Calculated properties

Calculations on a substitutional Mg impurity at the In site (Mg_In) in spinel ZnIn2S4 (in the growth that favours it most) with r²SCAN with HSE06 band edges (remark: further charges may be stable) yield a formation energy with Fermi level in mid gap of 0.63 eV.

Calculations on N on Se's site in BaYAgSe3 in Cmcm (site 4c at 0 0.08 0.25, in the growth that favours it most) with r²SCAN+rVV10 with HSE06 band edges yield a formation energy with Fermi level in mid gap of 2.86 eV.

With r²SCAN with HSE06 band edges, we obtain for a substitutional La impurity at the Sr site (La_Sr) in Cu2 O2 Sr1 in I41/amd (in the growth that favours it most) a formation energy with Fermi level in mid gap of 1.24 eV.

With r²SCAN with HSE06 band edges, we obtain for Nd incorporated on the Sn sublattice in spinel N4Sn3 in Fd-3m, no. 227 (lattice site 8a (0.12 0.12 0.12), host decomposition products as atomic reservoirs) a formation energy with Fermi level in mid gap of 1.75 eV.